LDA predicts that PtPdNi2Si2Ge2 [Pm] (remark: doubtful: it includes the strain energy of another functional's geometry) has an energy of mixing from PtPdNi2Si4 and PtPdNi2Ge4 in the Pm structure of 23.51 meV/atom.